With r2SCAN+U (on a learned potential's structures, which DFT didn't relax again where its forces were small, with any size correction from that potential's own relaxations), we obtain for Ni7Al2O10 in P-1 (ion: Cu, by: interstitial, directions: 1) a lowest energy barrier for long-range migration of interstitial Cu of 4.88 eV.
Calculations on WMoO6 in P21/c, No. 14 with r²SCAN yield a cell volume per atom of 13.3 Å^3/atom.
Calculations on CuZn14InS16 in I-42m, No. 121 with r2SCANh yield a formation energy of -0.97 eV per atom.
Calculations on FrLiAl4Sb2Te4 in P1 with r2SCAN+D4 yield a formation energy of -0.65 eV per atom.
Calculations on ThIr2 in Fd-3m with r²SCAN yield a spin polarization of the current (negative for minority spin) of 0.00 %, a minimum plasma frequency over all directions of 4.17 eV, a ħω_p (largest principal component) of 4.17 eV, a resistivity × mean free path (ρλ) of 10.4 10⁻¹⁶ Ω m², a minimum ρλ over the transport axes of 10.4 10⁻¹⁶ Ω m² and a ρ × λ (worst-case axis) of 10.4 10⁻¹⁶ Ω m².
Calculations on NbTe2 (niobium ditelluride) in R3m, No. 160 with r2SCAN+D4 (remark: the magnetic order is undecided) yield a largest atom-resolved magnetic moment of 0.63 Bohr magnetons, a J_s of 0.12 T, an absolute spin polarisation at the Fermi level of 44 % and an E(lowest non-FM order) − E(FM) of 1 meV per magnetic atom.
Calculations on the (0001) surface of AgBi4Te3 in R-3m with r2SCAN+D4 yield a γ_surf of 0.24 J/m^2.
Calculations on Ga(OH)2F in P-1 with HSE06 yield a calculated E_g of 5.89 eV.
With r²SCAN, we obtain for Ti7MoN8 in P63/mmc, No. 194 a net magnetic moment μ of 0.00 μ_B/atom.
With r²SCAN, we obtain for CaBiO(CO3)F in Pcca, No. 54 a calculated E_g of 2.98 eV.
With r²SCAN, we obtain for the (001) surface of CsSrRu4As4 in P4/mmm an E_vac − E_F of 0.81 eV.
Calculations on the (110) surface plane of HfGa2Al in I-4m2, No. 119 with r²SCAN yield an E_vac − E_F of 4.19 eV.
With HSEsol, we obtain for Ag6AuSc5(SeO4)12 in C2/m, No. 12 a calculated band-gap energy (incl. SOC) of 2.19 eV, a ρ of 4.28 g/cc and an E_hull (compound itself excluded from the hull) of 31 meV per atom.
Calculations on ZnPSe2S in P-1 with HSE06 yield a net magnetic moment μ of 0.00 μ_B/atom.
Calculations on the (100) surface of Nb5CoGa2 in I4/mcm with r²SCAN yield a γ_surf of 2.25 J/m^2.
Calculations on Si3S5 in P-1, No. 2 with r2SCAN+rVV10 yield a net magnetic moment μ of 0.00 μ_B/atom.
Calculations on Ru8Al3Ge4Si3 in P4mm, No. 99 with r²SCAN yield a compression modulus of 212 GPa.
Calculations on the (310) surface of Cd4ZnO5 in I4/m with r2SCAN+rVV10 yield an ionization energy of 5.01 eV.
Calculations on Ti3Al7 in P-4m2, No. 115 with r²SCAN yield a formation energy of -0.45 eV per atom.
Calculations on CsAlGeO4 in P21, No. 4 with r²SCAN yield a ρ of 4.07 g/cc, an E_hull (compound itself excluded from the hull) of 13 meV per atom and an atomisation energy per atom of 5.25 eV per atom.
With r2SCAN+U, we obtain for FeCrO(PO4) in C2/c a compression modulus of 157 GPa.
With HSE06, we obtain for Li3Y7Ge2S8 in P-1, No. 2 a calculated lowest direct bandgap of 0.72 eV and a calculated band-gap energy (incl. SOC) of 0.28 eV.
With r2SCAN+rVV10, we obtain for the (0001) surface of Ge3Si5 in P-3m1 a γ_surf of 1.42 J/m^2.
Calculations on Rb2TiO3 (rubidium metatitanate) in Cmce, No. 64 with r²SCAN yield a net magnetic moment μ of 0.00 μ_B/atom.